Computed values

With r²SCAN, we obtain for a neutral Mn vacancy defect (v_Mn) in orthorhombic Pt2MnCa2 (Immm) (Mn-rich) a formation enthalpy of 1.08 eV.
Calculations on monoclinic Ru4U2Dy3 (C2/m) with r²SCAN yield a theoretical density of 11.54 g/cc, an energy relative to the most stable decomposition products of 38 meV per atom and a density of states at the Fermi level of 0.67 per eV per atom.
With r²SCAN, we obtain for tetragonal Cu3Pt4Sb (I4/mmm) a bulk modulus B_0 of 203 GPa.
Calculations on rhombohedral ordered CdSe0.2S0.8 (R3m) with r²SCAN+rVV10 yield a bulk modulus B_0 of 61 GPa.
With r²SCAN, we obtain for monoclinic AlCuP2S6 (P21/c) a splitting between the lowest and next conduction bands at the conduction band minimum of 0.22 eV, a smallest separation ΔE_min to the next band for near-edge hole states of 0.00 eV, a m_h* along the lightest direction of 0.82 m_0, a largest principal effective mass of holes of 12.72 m_0, an energy separation between the VBM and the opposite-spin valence band edge of 0.00 eV and an energy separation between the highest and second-highest valence bands at the VBM k-point of 0.06 eV.
With r²SCAN, we obtain for tetragonal Cu2BaO2 (I41/amd) (remark: no self-trapped carrier was found) a self-trapping energy of the hole polaron of 0.00 eV.
With r²SCAN+rVV10, we obtain for monoclinic SnPO3F (tin(II) monofluorophosphate) (P21/c) a modulus of elasticity in shear of 21 GPa and an E of 50 GPa.
With PET-MAD, anharmonic (SCPH), on a structure that the potential relaxed and DFT didn't, we obtain for cubic ordered Ba0.75Sr0.25O (Pm-3m) (temperature: 300) a lowest static phonon frequency in the supercell at 300 K (SCPH, machine-learned potential) of 40 1/cm, a lowest static phonon frequency among unit-cell-doubling modes at 300 K from SCPH using a machine-learning interatomic potential of 60 1/cm, a static SCPH frequency of the lowest zone-center optical mode (when polar) at 300 K using an MLIP of 61 1/cm, an anharmonicity measure σ including zero-point motion at 300 K from SCPH with a machine-learned potential of 0.35, a F_vib(300 K, SCPH, MLIP) of -25.0 meV per atom and a SCPH stabilisation temperature with a machine-learned force field of 0.0 K.